First-principles data

compound	symmetry	case	functional	remark	result
orthorhombic CoCuMgO₄	Imma, orthorhombic	neutral cobalt vacancy, supercell of 28 atoms	EV93	doubtful: the moment doesn't fit the electron count, so bands are partly filled on this k-mesh	total spin magnetic moment of the cell 8.295 μ_B; largest single-site spin moment (m_max) 0.800 μ_B
3R-AlCuO₂	-	cobalt incorporated on the copper sublattice, 1 out of 16	r²SCAN+rVV10	-	total spin magnetic moment of the cell 2 μ_B; largest single-site spin moment (m_max) 1.885 μ_B
rhombohedral Ni₄O₈Zn	R3̄m, rhombohedral	cobalt incorporated on the nickel sublattice (site 1 of 2), 1 out of 8	HISS	not the ground state	total spin magnetic moment of the cell 3 μ_B; largest single-site spin moment (m_max) 1.754 μ_B
orthorhombic NiO₄S	Cmcm, orthorhombic	neutral sulfur self-interstitial, supercell of 48 atoms	PBEsol+U	not the ground state	total spin magnetic moment of the cell 16 μ_B; largest single-site spin moment (m_max) 1.809 μ_B
rhombohedral BiFeO₃	-	potassium incorporated on the bismuth sublattice, 1 out of 8	WC	-	total spin magnetic moment of the cell 1.999 μ_B; largest single-site spin moment (m_max) 3.556 μ_B
monoclinic AsGaIn₂P₂	Cm, monoclinic	neutral indium vacancy (site 1 of 4), supercell of 36 atoms	optB88-vdW	doubtful: the moment doesn't fit the electron count, so bands are partly filled on this k-mesh	total spin magnetic moment of the cell 1.166 μ_B; largest single-site spin moment (m_max) 0.223 μ_B
TlIrCrO6	P312	neutral F interstitial, 27-atom cell	M06-SX	doubtful	total spin magnetic moment of the cell 1 μ_B; largest single-site spin moment (m_max) 2.353 μ_B
h-BN	P6₃/mmc, hexagonal	cobalt incorporated on the boron sublattice, 1 out of 24	DFT-LDA	-	total spin magnetic moment of the cell 4 μ_B; largest single-site spin moment (m_max) 2.579 μ_B
hexagonal CrHf₄N₃	P6₃/mmc, hexagonal	carbon incorporated on the nitrogen sublattice (site 2 of 2), doped with 16.7% carbon	r2SCAN meta-GGA	doubtful	total spin magnetic moment of the cell 5.094 μ_B
orthorhombic GeO₈TiZr₂	Cmm2, orthorhombic	neutral zirconium vacancy (site 2 of 2), supercell of 24 atoms	vdW-DF	-	total spin magnetic moment of the cell 4 μ_B; largest single-site spin moment (m_max) 1.015 μ_B
Br₄KOOs	-	barium incorporated on the potassium sublattice in a sheet, 1 out of 4	r2SCAN meta-GGA	doubtful: the cells may be in different spin or electronic states, so their differences needn't come from the stated change	total spin magnetic moment of the cell 1.625 μ_B
triclinic AuF₅Mg	P1̄, triclinic	indium incorporated on the magnesium sublattice, 1 out of 4	r²SCAN+rVV10	-	total spin magnetic moment of the cell 1 μ_B; largest single-site spin moment (m_max) 0.587 μ_B
orthorhombic AuS₂ScSeSn	Cmcm, orthorhombic	arsenic incorporated on the selenium sublattice, 1 out of 6	MS-PBEl	doubtful	total spin magnetic moment of the cell 0.246 μ_B; largest single-site spin moment (m_max) 0.039 μ_B
double perovskite Ba₂O₆SbY	-	erbium incorporated on the yttrium sublattice, 1 out of 4	r²SCAN+SOC	-	total spin magnetic moment of the cell 2.951 μ_B; largest single-site spin moment (m_max) 2.839 μ_B; maximum absolute local orbital moment 2.777 μ_B
rhombohedral Cr₂GeMnSe₆	R3, rhombohedral	neutral interstitial xenon atom, supercell of 30 atoms	HSE06 hybrid DFT	-	total spin magnetic moment of the cell 29.72 μ_B; largest single-site spin moment (m_max) 4.392 μ_B
rhombohedral F₆GaTl	R3̄, rhombohedral	neutral thallium vacancy, supercell of 32 atoms	r²SCAN+rVV10	-	total spin magnetic moment of the cell 3 μ_B; largest single-site spin moment (m_max) 0.405 μ_B
trigonal C₆Mn₂N₆Ru	P3̄1m, trigonal	neutral nitrogen-on-carbon antisite defect, supercell of 30 atoms	r²SCAN+rVV10	-	total spin magnetic moment of the cell 1 μ_B; largest single-site spin moment (m_max) 4.416 μ_B
delafossite YCuO2	R-3m	Bi substituting for Cu, 1 in 13	r2SCAN meta-GGA	-	total spin magnetic moment of the cell 2 μ_B
CdGeP₂ chalcopyrite	-	iron incorporated on the cadmium sublattice, 1 out of 8	PBEsol+U	-	total spin magnetic moment of the cell 4 μ_B; largest single-site spin moment (m_max) 3.517 μ_B
ilmenite-type LiNbO₃	-	iron incorporated on the lithium sublattice, 1 out of 8	mBEEF	-	total spin magnetic moment of the cell 3 μ_B; largest single-site spin moment (m_max) 3.522 μ_B
MgZnSSe	Cm	Li substituting for Zn (site 1 of 3), 1 in 9	DFT (PBEsol)	doubtful	total spin magnetic moment of the cell 0.025 μ_B; largest single-site spin moment (m_max) 0.003 μ_B
CsZnInCl6	P312	neutral Cl vacancy, 27-atom cell	mBEEF	-	total spin magnetic moment of the cell 1 μ_B; largest single-site spin moment (m_max) 0.434 μ_B
monoclinic In₂Na₂S₆Si	Cc, monoclinic	aluminum incorporated on the silicon sublattice, 1 out of 4	r²SCAN+rVV10	-	total spin magnetic moment of the cell 1 μ_B; largest single-site spin moment (m_max) 0.339 μ_B
Ag₂Cl₆Hf	-	lead incorporated on the silver sublattice in a sheet, 1 out of 8	DFT (PBEsol)	doubtful	total spin magnetic moment of the cell 0.500 μ_B; largest single-site spin moment (m_max) 0.064 μ_B
rock-salt CaO	-	gold incorporated on the calcium sublattice, 1 out of 16	TM	-	total spin magnetic moment of the cell 1 μ_B; largest single-site spin moment (m_max) 0.385 μ_B
rutile GeO2	P42/mnm	Ir substituting for Ge, 1 in 16	r2SCAN meta-GGA	-	total spin magnetic moment of the cell 1 μ_B; largest single-site spin moment (m_max) 0.534 μ_B
K3NaFeCl6	R-3c	Cs substituting for K, 1 in 12	DFT (PBEsol)	-	total spin magnetic moment of the cell 16 μ_B; largest single-site spin moment (m_max) 3.498 μ_B
tetragonal CdCl₅Cs₃	I4/mcm, tetragonal	neutral cesium self-interstitial, supercell of 36 atoms	MS0	-	total spin magnetic moment of the cell 1.002 μ_B; largest single-site spin moment (m_max) 0.279 μ_B
n = 2 Ruddlesden–Popper O₇Sr₃Ti₂	-	iridium incorporated on the strontium sublattice (9-fold site), 1 out of 12	DFT (PBEsol)	-	total spin magnetic moment of the cell 1 μ_B; largest single-site spin moment (m_max) 0.484 μ_B
ilmenite NiTiO3	R-3	Ba substituting for Ti, 1 in 8	r2SCAN meta-GGA	not the ground state	total spin magnetic moment of the cell 14 μ_B; largest single-site spin moment (m_max) 1.652 μ_B
orthorhombic CdMg₃O₆Zn₂	C222, orthorhombic	neutral zinc vacancy, supercell of 48 atoms	r2SCAN meta-GGA	-	total spin magnetic moment of the cell 2 μ_B; largest single-site spin moment (m_max) 0.476 μ_B
palmierite-type Ba3Nb2O8	R-3m	Y substituting for Nb, 1 in 4	DSH	-	total spin magnetic moment of the cell 2 μ_B; largest single-site spin moment (m_max) 0.638 μ_B